crystal, symmetry, system, functional, remark, result
hexagonal CoRuTa, P6₃/mmc, "+3% uniaxial strain along [0001], other dimensions held", r2SCAN, -, mean density of states in a window of roughly ±0.2 eV centred on EF 0.602 states/eV per atom; strain energy 16.91 meV per atom; uniaxial stress σ (positive in tension) 12.76 GPa
tetragonal HgNa₂S₂, I4/mmm, -, PBEsol, without LO-TO splitting, ω_max(Γ) 371 cm⁻¹
Ni3In2Ag, P6/mmm, -, PBEsol, -, "stiffness matrix element C33 222.9 GPa; stiffness matrix element C44 41.11 GPa; polarization-averaged intraband plasma energy 5.029 eV; ħω_p,ab 4.150 eV; c-axis Drude plasma frequency 6.435 eV; orientation-averaged ρλ product 9.471 10⁻¹⁶ Ω m²"
orthorhombic BeCaP₂Sr, Cmc2₁, -, EV93, -, directionally averaged hole effective mass (harmonic mean) 0.437 m₀